Computed values

[r2SCAN ΔSCF on r2SCAN+rVV10 geometries] bare α-Al2O3(0001), surface Al atom (bonded to 3 O, and to F of the adsorbate; 0.4 Å above the adsorbate-free surface's top heavy atom) beside intact adsorbed BF3, coverage 0.73 per nm² (remark: its lab check passed, but had no case like this; partly dissociated, with a bond stretched by over 18%; its calibration, in a metal, may not carry over): Al 2p3/2 XPS binding energy referred to the vacuum level of the surface before adsorption and calibrated to a single measured peak = 79.26 eV